Simulation summary

r2SCAN+rVV10 gives the reaction Si-O + HCl → Si-Cl + H-O of one molecule with one Si-O bond in amorphous SiO2 of ordinary density, built by bond switching (at one 1.63 Å bond picked for a low product, with the attacked Si bonded to 4 O, and the leaving O to 2 Si at an angle of 130° to the bond, in the product) (remark: the glass is a bond-switching model) a distance from the attacked Si to the leaving O of 2.83 Å, a distance from the attacked Si to the molecule's Cl of 2.04 Å, a distance from the molecule's Cl to the transferred H of 2.88 Å and a distance from the leaving O to the transferred H of 0.97 Å.